Computed values

SevenNet-0 (machine-learned potential) run on Ta3Pd2 (space group I4/mmm) finished: bulk modulus = 209 GPa
evGW@r2SCAN run on ordered In₀.₂₅Ga₀.₅Al₀.₂₅Sb (space group P-42m) finished: calculated smallest direct gap = 0.922 eV
LDA run on Sr₃BrCl₅ (space group Amm2) finished: mean electron effective mass = 0.43 electron masses
PBEsol run on Sc5FeSe6 (space group P-31m), on the lattice of Sc5FeTe6 finished: density of states within about 0.4 eV of the Fermi level = 0.926 states/eV per atom, spin polarisation near the Fermi level = -23.10 %, largest spin moment on one atom = 3.036 μB